crystal  symmetry  system  method  result
Ca₂RhPdZn  Imm2  -  r2SCAN  theoretical band gap 0.00 eV
PuSbSe  P4/nmm  121Sb Mössbauer effect  r²SCAN+rVV10  isomer shift against InSb (Sb) -0.74 mm/s; quadrupole coupling (Sb) 17.05 mm/s; field gradient Vzz (Sb) -38.9 ×10²¹ V/m²; field gradient's asymmetry (Sb) 0.04
MoIrPt  Imm2  -  r2SCAN  nearest neighbours (Mo–Ir) 2.71 Å; nearest neighbours (Ir–Pt) 2.73 Å
Mg₂HfTiN₄  P2/m  -  GW (G0W0@r²SCAN)  theoretical band gap 1.67 eV